| compound | space group | theory | calculated band gap [eV] |
|---|---|---|---|
| Ag1 F12 Nb2 | P-1 | r²SCAN+D3(BJ) | 0.00 |
| Ag2 Al4 Cu1 Ir1 | P3m1 | LDA | 0.00 |